[DFT-r2SCAN] Sc4FeRh3 (I4/mmm), (1 0 0) face, 4.5 Å film: density of states within about 0.2 eV of the Fermi energy = 0.836 states/eV per atom, DOS spin polarization near EF = -16.64 %, largest local spin magnetic moment μ_spin = 2.837 μB
[r2SCAN-L] RuPd5GeSi2 (Amm2): density of states within about 0.2 eV of the Fermi energy = 0.459 states/eV per atom
[r2SCAN+D3(BJ)-ATM] Rh3Cu7 (C2/m): density of states within about 0.2 eV of the Fermi energy = 0.873 states/eV per atom
[BEEF-vdW] Mn2FeB2 (P4/mbm), (1 0 1) face, 5.1 Å film: density of states within about 0.2 eV of the Fermi energy = 0.743 states/eV per atom, DOS spin polarization near EF = 12.70 %, largest local spin magnetic moment μ_spin = 3.189 μB
[DFT-r2SCAN] SrPt2SnAs (P2_1/m): density of states within about 0.2 eV of the Fermi energy = 0.435 states/eV per atom
[DFT (LDA)] TiMnSb (Pnma), (010) surface, 7.6 Å film (remark: doubtful): density of states within about 0.2 eV of the Fermi energy = 0.731 states/eV per atom, DOS spin polarization near EF = -53.33 %, largest local spin magnetic moment μ_spin = 3.845 μB
[DFT-r2SCAN] MnAu3, slab cut parallel to the (0001) plane, about 9 Å thick, with Pt for the outermost Au (remark: doubtful): density of states within about 0.2 eV of the Fermi energy = 0.396 states/eV per atom, DOS spin polarization near EF = 6.78 %
[DFT-HSE06] SrScHfPt2 (I-4m2), (1 0 0) face, 6.8 Å film: density of states within about 0.2 eV of the Fermi energy = 0.622 states/eV per atom
[DFT-r2SCAN] Fe6Co2N, (101) film, about 8 Å thick (on the ordered crystal's own axes): density of states within about 0.2 eV of the Fermi energy = 0.463 states/eV per atom, DOS spin polarization near EF = -39.17 %, largest local spin magnetic moment μ_spin = 2.949 μB
[DFT-HSE06] TaVCrC2 (R3m), (11-20) face, 5.9 Å film: density of states within about 0.2 eV of the Fermi energy = 0.249 states/eV per atom, DOS spin polarization near EF = -20.64 %, largest local spin magnetic moment μ_spin = 2.220 μB
[DFT-HSE06] Sc2SbSe (Pnma), (0 0 1) face, 20.2 Å film: density of states within about 0.2 eV of the Fermi energy = 0.597 states/eV per atom
[vdW-DF3-opt1] W6Ni7 (R-3m), (10-11) face, 4.0 Å film: density of states within about 0.2 eV of the Fermi energy = 1.161 states/eV per atom